Crystal; Space group; Functional; Electronic part of the relative permittivity at the r²SCAN level
elpasolite cesium sodium indium chloride; -; r²SCAN; 2.81
Cs2Te3; Cmc21; r²SCAN; 6.45
β-stannous fluoride; P2_12_12_1; r²SCAN; 3.24
RbLiZnS2; I-4m2; r²SCAN; 4.09
sodium thioantimonite; R3m; r²SCAN; 3.85
Cs2BaCeO4; C2/m; r²SCAN; 3.96
delafossite LaCuO2; -; r²SCAN; 4.57
AgGaGeSe4; I-4; r²SCAN; 7.10